According to DFT-r2SCAN, ZnSrGe (P6_3/mmc) has a states at the Fermi level per eV per atom of its element (Sr 4d) of 0.32, a states at the Fermi level per eV per atom of its element (Zn 3d) of 0.007, a states at the Fermi level per eV per atom of its element (Ge 4s) of 0.006 and a states at the Fermi level per eV per atom of its element (Ge 4p) of 0.19. At the r2SCAN+rVV10 level, Ga2SbSe4 (P4/nnc) shows a field gradient Vzz (Sb) of -32.8 ×10²¹ V/m², a field gradient's asymmetry (Sb) of 0.00, a quadrupole coupling size (Sb) of 430 MHz, a highest NQR line (Sb) of 129 MHz, a field gradient Vzz (Se) of -11.5 ×10²¹ V/m² and a field gradient's asymmetry (Se) of 0.38. According to DFT-r2SCAN, RhPt3Ba2O12 (R-3m) has an electrons per atom (filled shells, Ba 5p) of 5.9, a band centre from the Fermi level (filled shells, Ba 5p) of -11.95 eV, an electrons per atom (filled shells, Pt 5d) of 7.3, a band centre from the Fermi level (filled shells, Pt 5d) of -4.51 eV, an electrons per atom (filled shells, Rh 4d) of 6.7 and a band centre from the Fermi level (filled shells, Rh 4d) of -3.71 eV. At the DFT-HSE06 level, MnNaRbS3 (P-1) shows a calculated band gap of 0.00 eV.